First-principles data

Ruddlesden-Popper Ba$_{2}$ZrO$_{4}$, La substituting for Zr | r²SCAN, against HSE06's band edges | defect's acceptor level, above the valence-band top 1.28 eV | defect's deepest level, from the nearer band edge 1.28 eV
Th$_{2}$Se$_{5}$ (#60), Te substituting for Th | r²SCAN, against HSE06's band edges | defect's acceptor level, above the valence-band top 0.49 eV | defect's deepest level, from the nearer band edge 0.55 eV
ordered CdTe$_{0.25}$Se$_{0.75}$ (#25), Bi substituting for Te | r²SCAN+rVV10, against HSE06's band edges | defect's acceptor level, above the valence-band top 1.03 eV | peak of the defect's emission 0.02 eV | defect's classical barrier to capture 0.00 eV
ordered Sn$_{0.5}$Ge$_{0.5}$Te (#6), Li substituting for Sn | a hydrogen-like model (on r²SCAN+rVV10's band mass) (remark: a hydrogen-like estimate) | defect's acceptor level, above the valence-band top 0.00 eV | defect's deepest level, from the nearer band edge 0.00 eV
B8 magnesium telluride, Na substituting for Mg | a hydrogen-like model (on r²SCAN+rVV10's band mass) (remark: a hydrogen-like estimate) | defect's acceptor level, above the valence-band top 0.02 eV | defect's deepest level, from the nearer band edge 0.02 eV
Cu$_{3}$POSe$_{3}$ (#8), B substituting for P | r²SCAN, against HSE06's band edges | defect's acceptor level, above the valence-band top 0.01 eV | defect's deepest level, from the nearer band edge 0.28 eV
ordered ZnTe$_{0.8}$Se$_{0.2}$ (#156), Ge substituting for Te | r²SCAN+rVV10, against HSE06's band edges | defect's acceptor level, above the valence-band top 0.59 eV | defect's deepest level, from the nearer band edge 0.59 eV
SnWO4 (Pnna), interstitial O | r²SCAN, against HSE06's band edges | defect's acceptor level, above the valence-band top 1.55 eV | defect's deepest level, from the nearer band edge 0.54 eV
AgGaTeS (#9), Co substituting for Ga | r²SCAN+rVV10, against HSE06's band edges | defect's acceptor level, above the valence-band top 0.40 eV | defect's deepest level, from the nearer band edge 0.40 eV
Bi$_{4}$As$_{2}$Se$_{3}$ (#164), Yb substituting for Bi | r²SCAN+rVV10, against HSE06's band edges | defect's acceptor level, above the valence-band top 0.35 eV | defect's deepest level, from the nearer band edge 0.26 eV
ZnAlAsSe (#160), Bi substituting for Se | r²SCAN, against HSE06's band edges | defect's acceptor level, above the valence-band top 0.91 eV | defect's deepest level, from the nearer band edge 0.91 eV
Ba3ScBi3 (Cmce), Pb on Bi's site | r²SCAN+rVV10, against HSE06's band edges | defect's acceptor level, above the valence-band top 0.39 eV | defect's deepest level, from the nearer band edge 0.39 eV
ordered Ge$_{0.75}$Si$_{0.25}$ (#115), Cr substituting for Si | r²SCAN, against HSE06's band edges | defect's acceptor level, above the valence-band top 0.55 eV | defect's deepest level, from the nearer band edge 0.36 eV
Bi$_{24}$V$_{2}$O$_{41}$ (#16), Na substituting for Bi | r²SCAN, against HSE06's band edges | defect's acceptor level, above the valence-band top 0.74 eV | defect's deepest level, from the nearer band edge 0.74 eV
Nd$_{4}$Cu$_{2}$O$_{7}$ (#12), missing Cu atom | r²SCAN, against HSE06's band edges (remark: 4f levels left out) | defect's acceptor level, above the valence-band top 0.72 eV | defect's deepest level, from the nearer band edge 0.72 eV
zirconium(IV) selenide (#164), N in an interstitial position | a hydrogen-like model (on r²SCAN+rVV10's band mass) (remark: a hydrogen-like estimate) | defect's acceptor level, above the valence-band top 0.01 eV | defect's deepest level, from the nearer band edge 0.01 eV
MgZnSn2As4 (I-4), Na on Zn's site | a hydrogen-like model (on r²SCAN+rVV10's band mass) (remark: a hydrogen-like estimate) | defect's acceptor level, above the valence-band top 0.02 eV | defect's deepest level, from the nearer band edge 0.02 eV
Ag2In2Te3Se (C2), interstitial O | r²SCAN+rVV10, against HSE06's band edges | defect's acceptor level, above the valence-band top 0.92 eV | defect's deepest level, from the nearer band edge 0.03 eV
beta-diindium trisulfide, Mg substituting for In | r²SCAN, against HSE06's band edges | defect's acceptor level, above the valence-band top 0.93 eV | defect's deepest level, from the nearer band edge 0.93 eV
ordered CdTe$_{0.75}$Se$_{0.25}$ (#215), Sb substituting for Se | r²SCAN+rVV10, against HSE06's band edges | defect's acceptor level, above the valence-band top 0.57 eV | defect's deepest level, from the nearer band edge 0.57 eV
Zn$_{3}$BeS$_{4}$ (#160), Sb substituting for S | r²SCAN, against HSE06's band edges | defect's acceptor level, above the valence-band top 1.71 eV | defect's deepest level, from the nearer band edge 1.71 eV
ordered Ga$_{0.875}$Al$_{0.125}$As (#216), Fe substituting for Al | r²SCAN, against HSE06's band edges | defect's acceptor level, above the valence-band top 0.73 eV | defect's deepest level, from the nearer band edge 0.73 eV
Si(CN2)2 (Pn-3m), interstitial F | r²SCAN, against HSE06's band edges | defect's acceptor level, above the valence-band top 2.50 eV | defect's deepest level, from the nearer band edge 2.50 eV
MgHg$_{2}$Te$_{3}$ (#9), F in an interstitial position | a hydrogen-like model (on r²SCAN+rVV10's band mass) (remark: a hydrogen-like estimate) | defect's acceptor level, above the valence-band top 0.03 eV | defect's deepest level, from the nearer band edge 0.03 eV
Ag2ZnIn2S5 (Cm), Sb on S's site | r²SCAN, against HSE06's band edges | defect's acceptor level, above the valence-band top 1.10 eV | defect's deepest level, from the nearer band edge 0.15 eV
CuBe2GaS4 (I-42m), Ge on S's site | r²SCAN, against HSE06's band edges | defect's acceptor level, above the valence-band top 1.80 eV | defect's deepest level, from the nearer band edge 1.61 eV
tetragonal barium metatitanate (#99), Ga substituting for Ti | r²SCAN, against HSE06's band edges | defect's acceptor level, above the valence-band top 0.37 eV | defect's deepest level, from the nearer band edge 0.37 eV
CdGa$_{4}$Sb$_{4}$S (#160), O in an interstitial position | r²SCAN+rVV10, against HSE06's band edges | defect's acceptor level, above the valence-band top 0.46 eV | defect's deepest level, from the nearer band edge 0.30 eV
β-Ga2O3 (C2/m), Be on Ga's site | r²SCAN, against HSE06's band edges | defect's acceptor level, above the valence-band top 1.60 eV | defect's deepest level, from the nearer band edge 1.60 eV
Sn$_{5}$Se$_{4}$ (#14), P in an interstitial position | a hydrogen-like model (on r²SCAN+rVV10's band mass) (remark: a hydrogen-like estimate) | defect's acceptor level, above the valence-band top 0.00 eV | defect's deepest level, from the nearer band edge 0.00 eV
Al$_{2}$BiP (#122), Ni substituting for Al | r²SCAN+rVV10, against HSE06's band edges | defect's acceptor level, above the valence-band top 0.47 eV | defect's deepest level, from the nearer band edge 0.47 eV
Cd3BeSe4 (P-43m), Sb on Se's site | r²SCAN+rVV10, against HSE06's band edges | defect's acceptor level, above the valence-band top 1.30 eV | defect's deepest level, from the nearer band edge 0.83 eV